collision-limit rate theory on ωB97M-V//ωB97X-D3(BJ) run on protonolysis reaction RhCl(PF3)2(g) + H2O2(g) → Rh(OOH)(PF3)2(g) + HCl(g) (remark: this method missed its lab check on rates; no saddle was found, and the real rate may be far lower) finished: log10 of an upper limit on the reaction probability per collision at 100 °C in the high-pressure limit = -5.2, log10 of an upper limit on the reaction probability per collision at 200 °C in the high-pressure limit = -4.4, log10 of an upper limit on the reaction probability per collision at 300 °C in the high-pressure limit = -3.8, log10 of an upper limit on the reaction probability per collision at 400 °C in the high-pressure limit = -3.4
collision-limit rate theory on ωB97M-V//ωB97X-D3(BJ) run on ligand redistribution VCl4(g) + BH3(g) → VHCl3(g) + BH2Cl(g) (remark: not checked against measurements; no saddle was found, and the real rate may be far lower; a second search found a slower path, over a saddle) finished: log10 of an upper limit on the reaction probability per collision at 100 °C in the high-pressure limit = -1.1, log10 of an upper limit on the reaction probability per collision at 200 °C in the high-pressure limit = -0.5, log10 of an upper limit on the reaction probability per collision at 300 °C in the high-pressure limit = -0.3, log10 of an upper limit on the reaction probability per collision at 400 °C in the high-pressure limit = -0.2